Calculated properties

* K2NiF4-type Ca2GeO4: PBEsol calculated smallest direct gap 3.746 eV
* MgCdZnHgTe4 in Pmm2, #25: HSE12s calculated smallest direct gap 1.524 eV